DFT results

compound & case & method & remark & (+4/+3) thermodynamic transition level above the valence band edge [eV] & (+4/+3) thermodynamic transition level below the conduction band edge [eV] \\
\hline
monoclinic HfO$_{2}$ & sulfur at the oxygen position, 3-fold Hf-coordinated O site, mean distance 2.08 Å, total magnetic moment 0 μB for q = +4 and 1 μB for q = +3, metastable configuration for q = +3 & DD-r²SCAN & it has rearranged away from the named sites; the same atoms are lower as another defect; one charge is never the lowest (negative U) & 2.45 & 4.13 \\